{"compound": "B2 Li2 Na2 O5", "space_group": "Cmcm, No. 63", "system": "(100) face, terminated by B2 Li2 Na2 O5 over B2 Li2 Na2 O5", "method": "r2SCAN", "outward displacement of the outermost Na atoms relative to the slab centre [angstrom]": -0.23, "outward displacement of the outermost Li atoms relative to the slab centre [angstrom]": -0.01, "outward displacement of the outermost B atoms relative to the slab centre [angstrom]": 0.13}